{"compound": "Ho2CCl2", "space_group": "P-3m1", "method": "rev-vdW-DF2", "formation energy [eV/atom]": -1.7}
{"compound": "zinc blende HgTe", "system": "temperature: 300", "observed": "thermal conductivity = 0.02 W/(cm K)", "method": "PBEsol", "remark": "without scattering by electrons", "lattice thermal conductivity in its best direction at 300 K by the Boltzmann equation in PBEsol [W/(m K)]": 1.89, "mean lattice thermal conductivity with one isotope of each element at 300 K by the Boltzmann equation in PBEsol [W/(m K)]": 1.90, "lattice thermal conductivity along a at 300 K by the Boltzmann equation in PBEsol [W/(m K)]": 1.89, "lattice thermal conductivity along b at 300 K by the Boltzmann equation in PBEsol [W/(m K)]": 1.89, "lattice thermal conductivity along c at 300 K by the Boltzmann equation in PBEsol [W/(m K)]": 1.89}
{"compound": "PdP4", "space_group": "P21/c", "method": "r2SCAN", "formation energy [eV/atom]": -0.2}
{"compound": "CeGa2", "space_group": "P6/mmm", "system": "(11-22) surface", "method": "r2SCAN", "surface energy [J/m2]": 1.1}
{"compound": "LaGaTe2", "space_group": "P21/m", "method": "r2SCAN", "computed least direct gap [eV]": 1.35}
{"compound": "kesterite Ag2ZnSiSe4", "system": "temperature: 300, grain: 20", "method": "Boltzmann equation in PET-MAD, on a structure that the potential relaxed and DFT didn't", "share of the lattice thermal conductivity that is tunnelling between modes at 300 K by the Boltzmann equation in a learned potential [%]": 25.94, "share of the heat-carrying phonons' scattering that is by four-phonon collisions at 300 K by the Boltzmann equation in a learned potential [%]": 30.2, "free path beyond which half of the heat is carried at 300 K by the Boltzmann equation in a learned potential [nm]": 4.0, "lattice thermal conductivity along a at 300 K by the Boltzmann equation in a learned potential [W/(m K)]": 0.58, "lattice thermal conductivity along b at 300 K by the Boltzmann equation in a learned potential [W/(m K)]": 0.58, "lattice thermal conductivity along c at 300 K by the Boltzmann equation in a learned potential [W/(m K)]": 0.44}
{"compound": "GdCo3ZnB", "space_group": "P6/mmm", "method": "r2SCAN", "largest atomic moment [μB]": 7.24, "magnetisation [T]": 0.73, "lead of parallel spins over the best other order [meV per magnetic atom]": -55}
{"compound": "SrMg2N2", "space_group": "P-3m1", "method": "r2SCAN", "computed band gap [eV]": 2.4}
{"compound": "PdZn3", "space_group": "I4/mmm", "method": "r2SCAN", "shear modulus [GPa]": 45, "Young's modulus [GPa]": 121}
{"compound": "zinc blende AlP", "system": "(110) surface", "method": "r2SCAN+rVV10", "surface energy [J/m2]": 1.2}
{"compound": "GaAlSe3", "space_group": "Cc", "method": "r2SCAN", "lattice thermal conductivity in its best direction at 300 K by the Boltzmann equation in r2SCAN [W/(m K)]": 7.22, "rise in the lattice thermal conductivity in r2SCAN at 300 K with one isotope of each element [%]": 2.41}
{"compound": "Ti5Ni3", "space_group": "P4/mmm", "method": "r2SCAN", "remark": "the magnetic order is undecided", "magnetic moment [μB/atom]": 0.0}